| Compound | Symmetry | Method | Average volume per atom [A^3/atom] |
|---|---|---|---|
| Sr3AsBr3 | Pm-3m | DFT (PBEsol) | 33.8 |
| GaScSe₂Te | Imm2 | rev-vdW-DF2 | 26.1 |